r²SCAN ΔSCF gives the complex formed by a Ga-on-Zn antisite defect and substitutional Mg on the Zn site in IGZO in P2/m (Ga and Zn ordered in rows, charge +1, atom: O with 3 Ga at 1.86 to 2.37 Å and 1 Mg at 1.99 Å, 1.9 Å from the defect) (remark: such values missed their lab check) an oxygen 1s core-electron binding energy minus its value at the same site in the defect-free lattice of 0.66 eV, an O 1s XPS chemical shift vs. the mean of all oxygen sites in the defect-free crystal of 0.73 eV, an initial-state O 1s binding-energy shift with respect to the corresponding site in the pristine crystal of 0.44 eV and a final-state term of the O 1s CLS (referenced to the equivalent site in the defect-free bulk) of 0.22 eV.

HSE06 ΔSCF on r²SCAN+rVV10 geometries gives an O atom (bonded to H and C; accepting an H bond from O, donating an H bond to O) of intact adsorbed acetylacetone (enol) on dehydrated amorphous SiO2 surface exposing strained silicon atoms and bearing 1.4 free OH groups per square nanometer (surface concentration Γ = 0.69 nm⁻²) (remark: not checked against measurements; one small patch, and a learned potential made the glass; the surface is metastable, as it has a lower form; at best metastable, as a reacted form is lower) a core-level O 1s binding-energy shift (relative to O bonded to H and C in gaseous Hacac) of 0.92 eV.